crystal	symmetry	case	expt.	theory	remark	result
GeSSe	-	nanosheet	-	HSE06@PBE	-	calculated energy gap 0.70 eV
NiTiCl6	R3	-	-	PBE+D3(BJ)	doubtful	m_h* (harmonic average over directions) 3.673 m_0
hexagonal NbSi₂	-	-	a = 4.8, c = 6.6 Å (hexagonal)	DFT-PBE	-	a-axis lattice constant 4.812 Å; c lattice constant 6.612 Å
orthorhombic Al₄GaSb₅	Imm2, orthorhombic	(010) face, 10.9 Å thick film	Al0.8Ga0.2Sb (alloy, F-43m): band gap = 1.49 eV (300 K, cast ingot, p-type 8.6e17 to 2.8e18 cm-3, optical)	DFT (LDA)	-	calculated energy gap 0.55 eV
hexagonal MoSe₄Ta	P6̄m2, hexagonal	P_Se defect (next to 3 Mo), substituted fraction x = 1/16	-	DFT (LDA)	doubtful	average DOS within approximately ±0.4 eV of the Fermi level 0.471 states/eV per atom
C40 VSi2	P6222	(0001) surface, 8.5 Å film	VSi2 (P6222): work function = 3.2 eV (298 K)	RPBE	-	WF 3.86 eV
cubic AlAs	-	(110) face, 18.2 Å thick film	AlAs (F-43m): ionisation energy = 6 eV	HSE06@PBE	-	ionization energy 5.73 eV
trigonal AlCNbTi	P3̄m1, trigonal	-	-	DFT-PBE	doubtful: it includes the strain energy of another functional's geometry	enthalpy of formation -0.67 eV/atom
Pd16SbPI2	I-4	-	-	DFT (LDA)	doubtful: it includes the strain energy of another functional's geometry	E_mix (ref. Pd₈PI and Pd₈SbI, both P4̄) 7.271 meV per atom
triclinic Ga₄S₅Se	P1, triclinic	-	-	DFT-PBE	-	m_h* (harmonic average over directions) 0.563 m_0; E_mix (ref. Ga₂Se₃ and Ga₂S₃, both Cc) 3.775 meV per atom
orthorhombic Ta₃W₅	Pmmm, orthorhombic	-	-	SCAN	doubtful: it includes the strain energy of another functional's geometry	enthalpy of formation -0.06 eV/atom
monoclinic AsCd₂O₇V	Cm, monoclinic	Vac_O× defect (site 3 of 5), 33-atom cell, μ_i = μ_i(pure element)	-	DFT (LDA)	-	E_f 4.64 eV